Task: estimate the r²SCAN result for an In atom (bonded to 5 O; to 6 O without the defect; 2.17 Å from the defect) at an O vacancy (charge +2; the missing O was bonded to 4 In; nearest metals In at 2.2 Å, In at 2.4 Å, In at 2.5 Å, In at 2.7 Å and In at 3.6 Å) in amorphous In-Ga-Zn oxide (In:Ga:Zn = 4:1:1) (remark: not checked against measurements; a learned potential made the glass; without the cell's charged background, about 0.2 eV higher per unit of positive charge; with the core hole its sign may differ).
Answer: initial-state In 1s core-level binding energy shift relative to the In average in the defect-free film 0.76 eV and change in the atom's initial-state In 1s binding energy on introducing the defect 0.40 eV

Task: estimate the PBEsol on HSE06 geometries result for a pair made of carbon at the nitrogen position and germanium at the aluminum position in wurtzite AlN (charge +1, spin 1/2, about Cs symmetry, nucleus: N with 4 Al at 1.86 to 1.91 Å, 3.15 Å from the atom with the most spin, mean of 2 alike).
Answer: isotropic part of the nitrogen-14 hyperfine tensor 1.37 MHz, axial part b of the ¹⁴N hyperfine interaction (A∥ = a_iso + 2b) 1.79 MHz and N↑ − N↓ in the atom's Voronoi cell 0.033 electrons

Task: estimate the LDA on r2SCAN+rVV10 geometries result for the short-circuited Au(111)/Pca2_1-Hf₀.₅Zr₀.₅O₂(001)/Au(111) heterostructure (thickness = 8 cation planes, ordered alloy configuration, misfit strain applied to the fcc Au electrodes, abrupt interfaces and a single domain assumed, polarization w.r.t. nonpolar cubic fluorite) (remark: the same calculation in HSE06 missed its lab check; an electrode reconstructed).
Answer: hole Schottky barrier height with polarization pointing toward the interface 1.42 eV

Q: What does r2SCAN+rVV10 give for the reaction Si-C + HCl → Si-Cl + H-C of one molecule with one Si-C bond in hydrogenated a-SiC containing 42 atom % H (Si₄₀C₄₄H₆₀ supercell) (reacting bond 1.88 Å long, chosen for a low transition-state energy, attacked atom Si bonded to 3 C and 1 Si, leaving atom C bonded to 2 H and 2 Si, angles 111°, 111° and 112° to the bond) (remark: this method missed its lab check on reaction energies; the glass is a bond-switching model)?
A: The reaction free energy (25 °C, 1 bar of each gas) is -0.11 eV, the reaction free energy (400 °C, 1 bar of each gas) is 0.44 eV and the reaction free energy (900 °C, 1 bar of each gas) is 1.16 eV.

Task: estimate the r2SCAN+rVV10//rev-vdW-DF2 result for the formation of Ir(CH₃C(O)CHC(CH₂)O)(acac)* and OH* from Ir(acac)2* and O* on Ir(100) (acac: acetylacetonate) (remark: this method puts whole depositions too far uphill).
Answer: energy of reaction with all species adsorbed separately -0.91 eV

Task: estimate the transition-state theory on rev-vdW-DF2 with r2SCAN+rVV10's prefactor result for a Ge monomer on bare GaAs(110) (remark: the same calculation in r2SCAN+rVV10 missed its lab check on barriers).
Answer: jump rate per path in the next-easiest direction after the easiest at 25 °C 0.00095 s⁻¹, jump rate per path in the next-easiest direction after the easiest at 100 °C 1.1 s⁻¹, jump rate per path in the next-easiest direction after the easiest at 250 °C 3700 s⁻¹ and jump rate per path in the next-easiest direction after the easiest at 400 °C 330000 s⁻¹

Task: estimate the PBEsol on HSE06 geometries result for a pair made of carbon at the phosphorus position and phosphorus on the indium site in zincblende InP (charge 0, spin 1/2, about Cs symmetry, nucleus: P with 1 P at 2.37 Å and 3 In at 2.60 to 2.67 Å, 3.8 Å from the atom with the most spin, mean of 2 alike) (remark: the isotropic part lacks core polarization; in a test radical the isotropic part was over 25% off the all-electron value).
Answer: isotropic component of the phosphorus-31 hyperfine tensor 177 MHz and ³¹P anisotropic hyperfine coupling constant b (A∥ = a + 2b) 18.1 MHz

Q: What does HSE06-D3(BJ)//r2SCAN+rVV10 give for the etch step (*N)2SiF2 + H(g) → (*N)SiF2• + *NH (H• breaking the Si-N back bond, from the N side; once the site has reacted with 1 HF; the site also has a dative bond to *NH2) on β-Si3N4(0001) with 6.0 NH2 and 6.0 NH per nm² (1.50 nm² cell) (remark: not checked against measurements)?
A: The ΔE_ads before reaction (negative if bound) is -0.01 eV.

Q: What does LAK ΔSCF on r2SCAN geometries give for an O atom (of a hydroxyl; neighbours Ga at 1.87 Å (which has 4 O), Ga at 1.98 Å (5 O); H at 0.983 Å; 0.98 Å from the defect) at interstitial H (charge +1; as a hydroxyl; nearest metals Ga at 2.4 Å, Ga at 2.5 Å, Ga at 2.8 Å, Ga at 3.0 Å and Ga at 3.1 Å) in amorphous Ga₂O₃ (remark: a learned potential made the glass; includes a lasting rearrangement of the glass; without the cell's charged background, about 0.2 eV higher per unit of positive charge)?
A: The O 1s XPS binding energy shift vs. the mean over O atoms in the defect-free film is 1.25 eV.

Q: What does HSE06 on r2SCAN geometries give for an O atom (neighbours Ga at 1.85 Å (which has 4 O), Ga at 1.87 Å (4 O), Zn at 2.07 Å (5 O); 2.59 Å from the defect) at interstitial H (charge -1; as H on metal; nearest metals Zn at 1.7 Å, Zn at 1.7 Å, Ga at 2.6 Å, Ga at 3.0 Å and Zn at 3.4 Å) in Ga-Zn-O in the amorphous phase (Ga:Zn at. ratio 1:1) (remark: such values missed their lab check; a learned potential made the glass; the structure isn't a minimum in HSE06; usually not the lowest form at this charge)?
A: The nuclear quadrupole coupling constant C_Q of ¹⁷O is 5.72 MHz and the quadrupolar asymmetry parameter η_Q is 0.03.

Q: What does PBEsol ΔSCF on r2SCAN+rVV10 geometries give for a surface C atom (bonded to 3 C, and to C of the adsorbate; 0.2 Å above the adsorbate-free surface's top heavy atom) beside reacted SiMe3(NMe2) (split into C4H12NSi (on C) and CH3 (on C)) on unpassivated diamond (100) 2×1 with symmetric dimers (adsorbate coverage of 0.99 per nm²) (remark: its lab check passed, but had no case like this; other products may be lower)?
A: The C 1s binding energy (referenced to the vacuum level of the adsorbate-free surface, calibrated to one measured line) is 290.82 eV and the ΔE_B(C 1s) relative to the substrate line is -0.25 eV.

Q: What does rev-vdW-DF2 give for an adsorbed nitrogen atom on a molybdenum (110) surface already carrying 2.3 cyclopentadienyl ligands per square nanometer (surface cell area 1.75 nm²)?
A: The shortest N–Mo bond length between adsorbate and surface is 1.96 Å.

Q: What does r²SCAN give for vacancy-assisted tin migration in TiSi₂ (space group Cmcm, No. 63) (Si-site substitution plus Si vacancy, a < c < b cell convention) (remark: not checked against measurements; activation energies built on it missed their lab check)?
A: The migration energy along [100] is 0.88 eV, the upper-bound migration barrier for diffusion in the (010) plane is 0.89 eV, the upper-bound activation energy for migration in three dimensions is 2.38 eV and the maximum saddle-point energy of the dopant-moving jumps, with the lowest dopant–vacancy pair as zero is 0.39 eV.

Q: What does r2SCAN+rVV10//rev-vdW-DF2 give for solid Sm(C5H4SiMe3)3 (C5H4SiMe3 has SMILES C[Si](C)(C)c1cc[cH-]c1) (molecular crystal, space group Pbca, 8 formula units per primitive cell) (remark: the same calculation in rev-vdW-DF2 missed its lab check on differences between like compounds)?
A: The static sublimation energy without vibrational contributions is 151.9 kJ/mol and the latent heat of sublimation at 298 K, estimated by subtracting 2RT from the static energy is 146.9 kJ/mol.

Task: estimate the HSE result for an interstitial aluminum atom in alpha-As₂Se₃ (atoms exchanged with reservoirs of the pure elements) (remark: a lower state may be missing; not checked against measurements).
Answer: defect formation energy E^f for a mid-gap Fermi level 0.15 eV, stable charge state q at midgap E_F 1 e, formation energy E_f of the defect with charge +3 for a Fermi level at the top of the valence band -2.28 eV, formation energy E_f of the defect with charge +1 for a Fermi level at the top of the valence band -0.86 eV and formation energy E_f of the defect with charge -1 for a Fermi level at the top of the valence band 1.67 eV

Task: estimate the DD-PBE0 on HSE06 geometries result for B on Ga's site next to Mn on Ga's site in wurtzite GaN (space group P63mc) (charge -1, spin 5/2, about C1 symmetry, nucleus: Ga with 4 N at 1.91 to 1.96 Å, 3.17 Å from the atom with the most spin, mean of 2 alike) (remark: the isotropic part lacks core polarization).
Answer: ⁶⁹Ga isotropic hyperfine coupling 8.81 MHz and anisotropic part (A∥ − a_iso)/2 of the ⁶⁹Ga hyperfine interaction 0.63 MHz

Q: What does HSE give for oxygen at the carbon position in 3C-SiC (total spin moment of 0 μB in the +2 charge state and 1 μB in the +1 charge state)?
A: The trap level E_t − E_v (+/2+) is 1.90 eV and the trap depth E_c − E_t (+/2+) is 0.33 eV.

Task: estimate the RPBE on r2SCAN geometries result for interstitially incorporated Al in amorphous Ta₄₀W₃₅Si₂₅ (atom relaxed after insertion at the largest voids, unweighted mean over sites) (remark: the same calculation in r2SCAN missed its lab check; a learned potential made the glass; some hops end in hardly any well; other atoms move most in some hops; some hops don't start from their lowest state; an estimate, as the glass settled further at some sites; the glass settled further at some sites; single hops understate the barrier to diffusion).
Answer: solution energy at the saddle point of the lowest-barrier hop, relative to bulk Al 1.82 eV

Task: estimate the ωB97M-V/C-PCM//B3LYP-D4 result for the aqueous cleavage of the In-As bond of InCl2(H2O)-AsH2 (a cluster model of InAs) by water (3 further explicit waters, in pure water, hydrolysis) (remark: this method missed its lab check; includes the metal's uptake of water; the metal may hold too few waters).
Answer: relative free energy of the product complex (PC) at 25 °C, with the sum of the isolated reactants set to zero 35.8 kJ/mol

Task: estimate the HSE06 on r2SCAN geometries result for an O atom (bonded to 3 In and 1 Zn; 2.86 Å from the defect) at an O vacancy with one H 2.7 Å away (charge -1; as H on metal; the missing O was bonded to 1 In and 3 Zn; the metals nearest to the vacant site are Zn at 1.6 Å, Zn at 1.8 Å, In at 2.0 Å, Zn at 2.2 Å and Zn at 3.1 Å) in a-InGaZnO (In:Ga:Zn = 5:1:6) (remark: such values missed their lab check; a learned potential made the glass; it may ionize in a larger cell; metals trap two of the electrons, and in HSE06 such forms are almost never as stable as charge +1; the sign means little, as η is near 1).
Answer: nuclear quadrupole coupling constant C_Q of ¹⁷O 1.46 MHz

Q: What does DD-PBE0 on HSE06 geometries give for a pair made of chlorine at the oxygen position and germanium at the zirconium position in monoclinic ZrO₂ (charge 0, spin 1/2, on the O site with 3 Zr at a mean 2.09 Å, about C1 symmetry, nucleus: O with 1 Ge at 1.99 Å and 2 Zr at 2.09 Å, 1.99 Å from the atom with the most spin) (remark: this charge is never the stable one)?
A: The ¹⁷O A_iso is -20.6 MHz, the anisotropic ¹⁷O hyperfine coupling constant b (A∥ = a + 2b) is -8.23 MHz, the ¹⁷O quadrupole coupling constant is -2.75 MHz and the N↑ − N↓ in the atom's Voronoi cell is 0.053 electrons.

Task: estimate the HSE06//r2SCAN+rVV10 result for an isolated Sn atom on H–Si(111) with one H bonded to every outermost Si atom (remark: the same calculation in r2SCAN+rVV10 missed its lab check on barriers; it has partly or wholly broken a bond of the surface; assumes that the spin changes freely along the path).
Answer: lowest hopping diffusion barrier 0.936 eV

Q: What does a collision-limit estimate on CCSD(T)//PBE0-D3(BJ) give for the gas-phase reaction [Zn(CF3)2]2 → 2 Zn(CF3)2 (remark: not checked against measurements; the dimer is a loose pair)?
A: The log10 k_∞ (s⁻¹), upper bound, 200 °C is 12.0.

Task: estimate the r²SCAN result for an O atom (bonded to 1 In, 1 Ga and 2 Zn at 1.87 to 2.52 Å) in amorphous In-Ga-Zn oxide (In:Ga:Zn = 1:1:4) (defect-free, quenched sample 6) (remark: such values missed their lab check; a learned potential made the glass).
Answer: nuclear quadrupole coupling constant C_Q of ¹⁷O 1.42 MHz and quadrupolar asymmetry parameter η_Q 0.88

Q: What does r2SCAN+rVV10 give for rearranged OH-terminated amorphous Al₂O₃ with 3.6 OH/nm² replaced by Cl (1.11 nm² surface cell) (remark: a rebuilt layer, which a real surface needn't reach; from a provisional projection; one patch of a glass that a learned potential made)?
A: The average Al-O back-bond ICOHP before surface modification (bonds that stay intact, surface Al that receives 1 added Cl) is -5.59 eV.

Task: estimate the HSE result for a Ga vacancy near the interface of pseudomorphic Al0.25Ga0.75N on GaN(0001) (4.2 Å into the GaN from interface 2, the N face, (000-1), of GaN against Al0.25Ga0.75N, at a site bonded to 4 N) (remark: one site in one model; a metastable level; the defect moves or rebonds away from this site; includes a wider rearrangement of the stack; this method missed its lab check).
Answer: ε(+3/+2) − E_VBM, GaN 0.90 eV, depth of the (+3/+2) level below the GaN conduction band minimum 2.31 eV, ε(+3/+2) − E_VBM, Al₀.₂₅Ga₀.₇₅N 1.07 eV and depth of the (+3/+2) level below the Al₀.₂₅Ga₀.₇₅N conduction band minimum 2.64 eV

Q: What does PBE0-D4//rev-vdW-DF2 give for solid Gd(C13H28N3)3 (C13H28N3 has SMILES CC(C)N=C([N-]C(C)C)N(C(C)C)C(C)C) (molecular crystal, space group P21/c, Z = 4 in the primitive cell, hypothetical structure based on the Ce analogue) (remark: the same calculation in rev-vdW-DF2 missed its lab check on differences between like compounds)?
A: The static sublimation energy without vibrational contributions is 134.1 kJ/mol, the latent heat of sublimation at 298 K, estimated by subtracting 2RT from the static energy is 129.1 kJ/mol and the D4 contribution to ΔE_sub (static) is 184.7 kJ/mol.

Q: What does HSE give for a single silicon vacancy near the boundary between SiO₂ and (110) Si₀.₇₅Ge₀.₂₅ epitaxially strained to Si (depth in Si₀.₇₅Ge₀.₂₅ = 2.6 Å relative to interface 2, first-shell neighbours 2×Ge, 2×Si) (remark: one site in one model; this method missed its lab check)?
A: The ε(-1/-2) − E_VBM, Si₀.₇₅Ge₀.₂₅ is 0.86 eV, the depth of the (-1/-2) level below the Si₀.₇₅Ge₀.₂₅ conduction band minimum is 0.04 eV, the E(-1/-2) − E_V, with E_V of amorphous SiO₂ is 4.72 eV and the CTL (-1/-2) depth below the a-SiO₂ CBM is 2.75 eV.

Q: What does r2SCAN on HSE06 geometries give for a pair made of yttrium at the hafnium position and an interstitial hydrogen atom in HfZrO₄ (space group Pc, No. 7) (polar orthorhombic phase, Hf and Zr in alternate (001) planes, charge +1, spin 1/2, about C1 symmetry, nucleus: H with 1 O at 0.97 Å, 1 Hf at 2.42 Å, 1 Zr at 2.42 Å and 1 Y at 2.74 Å, part of the defect, 2.97 Å from the atom with the most spin)?
A: The ¹H Fermi contact coupling is -0.09 MHz, the axial component b of the ¹H hyperfine tensor (with A∥ = a + 2b) is 2.28 MHz and the N↑ − N↓ in the atom's Voronoi cell is -0.001 electrons.

Q: What does HISS give for O_i point defect near the interface of a-Al₂O₃ on a-In₃GaZn₂O₈ (2.7 Å into the amorphous In3GaZn2O8 from interface 1, bonded to 1 In + 1 O + 1 Zn at charge +1, bonded to 2 Ga + 1 In at charge -2) (remark: one site in one model; a metastable level in HSE06; the glass itself may hold the carrier; the defect moves or rebonds away from this site; not converged with the cell's size; the same calculation in HSE06 missed its lab check)?
A: The E(0/-1) − E_V, with E_V of amorphous In₃GaZn₂O₈ is 3.07 eV.

Task: estimate the rev-vdW-DF2 result for *CH₃CH(CH₃)OH → *CH₃CH(CH₂)OH + *H on PF₃*-precovered Ru(0001), 2.9 PF₃* nm⁻² (surface cell area 1.02 nm²) (remark: this method missed its lab check on clean surfaces' barriers).
Answer: activation barrier relative to the adsorbed reactant 0.58 eV and transition-state destabilization relative to the clean surface, both energies referenced to the gas (positive = less stable) -0.20 eV

Task: estimate the HSE result for nickel at the silicon position in zircon-type ZrSiO₄ (remark: a charge may not be stable; the carriers may be the host's own; this method missed its lab check).
Answer: highest stable defect charge state 2 e and lowest stable charge state q -3 e